DFT results

| Formula | Case | Method | Remark | Result |
|---|---|---|---|---|
| Pd_n (n = 6) on bare rutile-phase TiO₂(110) | lowest-energy flat-lying configuration | r²SCAN+rVV10 | depends on the slab's thickness | shortest Pd-Pd distance within the cluster 2.50 Å; shortest distance to a surface O atom 2.16 Å; net Bader charge on the cluster 0.69 e; net Hirshfeld spin moment on the cluster 0.0 μB; adhesion energy against the free cluster frozen in this shape (positive if bound) 6.77 eV |
| a-Nb₂O₅ | one H2O molecule, one amorphous cell, at the diffusion path's bottleneck, nearest atom 2.38 Å from its center in the gas-free matrix, minimum penetrant–matrix distance H–O 1.65 Å | r²SCAN on r²SCAN+rVV10 geometries | not checked against measurements; a learned potential made the glass; bonds of the glass change; for the intact gas, which may also react with the glass; a lower path may be missing | barrier to permeation (highest point of the easiest path through the glass, relative to the free gas) -0.20 eV; barrier to diffusion (highest point of the easiest path through the glass, relative to the lowest site) 1.10 eV |